DFT results

Q: What does DD-PBE0 on HSE06 geometries give for a La atom occupying a Zr lattice site (LaZr) in monoclinic zirconium dioxide (charge +1, spin 1, about C1 symmetry, nucleus: Zr with 7 O at 2.03 to 2.45 Å, 2.06 Å from the atom with the most spin) (remark: a lower, rearranged state exists)?
A: The CQ(⁹¹Zr) is 28.9 MHz and the Voronoi spin population of the atom is -0.015 electrons.

Q: What does PBEsol on HSE06 geometries give for a La atom occupying a Zr lattice site (LaZr) in HZO [Pc] (polar orthorhombic phase, Hf and Zr in alternate (001) planes, charge +1, spin 1, about C1 symmetry, nucleus: Zr with 7 O at 2.02 to 2.28 Å, 6.76 Å from the atom with the most spin) (remark: a lower, rearranged state exists; the defect's images may have set the spin's place)?
A: The CQ(⁹¹Zr) is 35.9 MHz and the Voronoi spin population of the atom is -0.009 electrons.